Simulation summary

- amorphous InGaZnO₄ with a low mass density of 5.53 g cm⁻³, O atom (bonded to 1 In, 1 Ga and 2 Zn at 1.86 to 2.16 Å), quenched structure 4, no defects: r2SCAN (remark: such values missed their lab check; a learned potential made the glass) oxygen-17 quadrupolar coupling C_Q 3.22 MHz, ηQ 0.72